{"compound": "(110) FeNi₅ surface", "space_group": "P4/mmm", "system": "5.2 Å thick", "method": "HSE06 hybrid DFT", "electronic density of states near the Fermi level (within about 0.2 eV) [states/eV per atom]": 0.227, "spin polarization ratio near the Fermi energy [%]": -0.07, "largest local magnetic moment (spin contribution) [μB]": 3.371}
{"compound": "(100) Y₂ZrCo₂ surface", "space_group": "Immm", "system": "7.5 Å thick", "method": "r2SCAN meta-GGA", "electronic density of states near the Fermi level (within about 0.2 eV) [states/eV per atom]": 0.985}
{"compound": "(100) BaCu₂GaS₄ surface", "space_group": "I4̄2m", "system": "6.3 Å thick", "method": "r2SCAN meta-GGA", "electronic density of states near the Fermi level (within about 0.2 eV) [states/eV per atom]": 0.778}
{"compound": "SrCo₂Ga₂", "system": "slab model of the (100) surface, ~10 Å thick, outermost Ga replaced by Sn", "method": "r2SCAN meta-GGA", "electronic density of states near the Fermi level (within about 0.2 eV) [states/eV per atom]": 0.577, "spin polarization ratio near the Fermi energy [%]": -12.47, "largest local magnetic moment (spin contribution) [μB]": 1.672}
{"compound": "Rh2Ni3", "space_group": "Immm", "system": "(001) surface, 19.2 Å film", "method": "GGA-PBEsol", "electronic density of states near the Fermi level (within about 0.2 eV) [states/eV per atom]": 1.901, "spin polarization ratio near the Fermi energy [%]": -21.54, "largest local magnetic moment (spin contribution) [μB]": 0.653}
{"compound": "(112̄0) Ti₂GeN surface", "space_group": "R3̄m", "system": "6.0 Å thick", "method": "r2SCAN meta-GGA", "electronic density of states near the Fermi level (within about 0.2 eV) [states/eV per atom]": 0.608}
{"compound": "ordered Ta₀.₆Nb₀.₄C", "space_group": "Immm", "method": "DFT-LDA", "electronic density of states near the Fermi level (within about 0.2 eV) [states/eV per atom]": 0.332}
{"compound": "(001) LuVO₃ surface", "space_group": "Pnma", "system": "10.3 Å thick", "method": "GGA-PBEsol", "electronic density of states near the Fermi level (within about 0.2 eV) [states/eV per atom]": 0.461, "spin polarization ratio near the Fermi energy [%]": 99.99, "largest local magnetic moment (spin contribution) [μB]": 1.536}
{"compound": "(110) LaCu₂SnSb surface", "space_group": "P4/nmm", "system": "6.6 Å thick", "method": "GGA-PBEsol", "electronic density of states near the Fermi level (within about 0.2 eV) [states/eV per atom]": 0.396}
{"compound": "Zr₄C₂O", "space_group": "C2/m", "method": "HISS", "electronic density of states near the Fermi level (within about 0.2 eV) [states/eV per atom]": 0.262}
{"compound": "Fe2Co3Ge", "space_group": "P-3m1", "system": "(10-10) surface, 10.3 Å film", "method": "GGA-PBEsol", "electronic density of states near the Fermi level (within about 0.2 eV) [states/eV per atom]": 0.839, "spin polarization ratio near the Fermi energy [%]": -47.01, "largest local magnetic moment (spin contribution) [μB]": 2.848}
{"compound": "(101̄0) ScNiSn surface", "space_group": "P6̄2m", "system": "6.2 Å thick", "method": "BEEF-vdW", "electronic density of states near the Fermi level (within about 0.2 eV) [states/eV per atom]": 0.739}
{"compound": "(101̄0) NiZn₂Al₆ surface", "space_group": "P6̄2m", "system": "11.9 Å thick", "method": "HSE12s", "electronic density of states near the Fermi level (within about 0.2 eV) [states/eV per atom]": 0.280}
{"compound": "(101) Nb₅VW₄ surface", "space_group": "P4/mmm", "system": "12.5 Å thick", "method": "HSE06 hybrid DFT", "electronic density of states near the Fermi level (within about 0.2 eV) [states/eV per atom]": 0.720}
{"compound": "(112̄0) Zr₂GaC surface", "space_group": "R3̄m", "system": "6.6 Å thick", "method": "r2SCAN meta-GGA", "electronic density of states near the Fermi level (within about 0.2 eV) [states/eV per atom]": 0.698}
{"compound": "Hf₃Ru₂Ni", "space_group": "P4/mmm", "method": "GGA-PBEsol", "electronic density of states near the Fermi level (within about 0.2 eV) [states/eV per atom]": 0.680, "Hill shear modulus [GPa]": 78.09, "Hill-averaged Young's modulus [GPa]": 206.4, "elastic stiffness c11 [GPa]": 327.1, "elastic stiffness c12 [GPa]": 127.2, "elastic stiffness c13 [GPa]": 140.4}
{"compound": "(101) Ir₄Al surface", "space_group": "I4/m", "system": "9.7 Å thick", "method": "DFT-LDA", "electronic density of states near the Fermi level (within about 0.2 eV) [states/eV per atom]": 0.922}
{"compound": "(001) In₈Sn surface", "space_group": "I4/mmm", "system": "5.0 Å thick", "method": "GGA-PBEsol", "remark": "doubtful", "electronic density of states near the Fermi level (within about 0.2 eV) [states/eV per atom]": 0.680}
{"compound": "Ba₃Au₂Ge₄", "system": "slab model of the (001) surface, approximately 9 Å thick, indexed in the unit cell of the ordered structure", "method": "rev-vdW-DF2", "electronic density of states near the Fermi level (within about 0.2 eV) [states/eV per atom]": 0.715}
{"compound": "(100) SrIr₂In₂ surface", "space_group": "I4/mmm", "system": "9.0 Å thick", "method": "HSE06 hybrid DFT", "remark": "doubtful", "electronic density of states near the Fermi level (within about 0.2 eV) [states/eV per atom]": 0.335}
{"compound": "PtZn₃", "space_group": "Pmmn", "method": "optB86b-vdW", "electronic density of states near the Fermi level (within about 0.2 eV) [states/eV per atom]": 0.285}
{"compound": "(101̄0) MgCu₃Ga₂ surface", "space_group": "P6₃/mmc", "system": "3.6 Å thick", "method": "GGA-PBEsol", "remark": "doubtful", "electronic density of states near the Fermi level (within about 0.2 eV) [states/eV per atom]": 0.417}
{"compound": "CrCo3", "space_group": "Pm-3m", "method": "HISS", "electronic density of states near the Fermi level (within about 0.2 eV) [states/eV per atom]": 0.402, "spin polarization ratio near the Fermi energy [%]": 45.91, "largest local magnetic moment (spin contribution) [μB]": 2.025}
{"compound": "(110) WMoGe₂Si₂ surface", "space_group": "P4/mmm", "system": "9.2 Å thick", "method": "r2SCAN+SOC", "electronic density of states near the Fermi level (within about 0.2 eV) [states/eV per atom]": 0.506}